First-principles data

(110) intermetallic YSc₂Ir₃ surface (No. 123), 6.8 Å film; r2SCAN (remark: doubtful); mean density of states in a window of roughly ±0.2 eV centred on EF: 0.557 states/eV per atom
Li2PdBr6 (P-31m), sheet, 2 layers; LDA; VBM depth below vacuum: 7.11 eV
(10-10) intermetallic NiCuAl₄ surface (No. 164), 7.3 Å film; MS0; WF: 4.25 eV
Nb2WMoSe8 (P-6m2), neutral F interstitial, 36-atom cell, from the pure elements; rVV10; E_form: -1.19 eV
Y₂Ge₂Bi (No. 127), neutral vacant Y site, 30-atom cell; HSEsol; mean density of states in a window of roughly ±0.4 eV centred on EF: 0.381 states/eV per atom
hexagonal perovskite Ba₅Nb₄O₁₅; rSCAN; calculated largest spacing between adjacent energy levels near the Fermi level: 3.190 eV; calculated ε(lowest unoccupied) − ε(highest occupied): 3.190 eV; vs observed: band gap = 3.8 eV
Pt4Pd3 (Immm), (010) surface, 3.9 Å film; HSE06; mean density of states in a window of roughly ±0.2 eV centred on EF: 1.071 states/eV per atom
Hf₃NbS₈ (hafnium niobium sulfide) (No. 164), As atom occupying a S lattice site (site 3 of 4), 1 in 24; vdW-DF3-opt2 (remark: doubtful: it includes the strain energy of another functional's geometry); substitutional energy: 2.94 eV
L10 VIr, Au atom occupying a vanadium lattice site, 1 in 16; r2SCAN; substitutional energy: 1.70 eV
Sr2Ag2ZrS5 (C2/m), neutral Ag vacancy, 30-atom cell, from the pure elements; PBEsol; E_form: 0.69 eV
intermetallic Co₄Ni (No. 71); PBEsol; mean atomic volume: 10.4 Å^3/atom
Sc₂VAlO₆ (scandium vanadium aluminum oxide) (No. 146); PBEsol+DMFT; long-time d-shell moment in the paramagnet (maximum over sites): 1.926 μB; maximum equal-time d-shell moment: 2.139 μB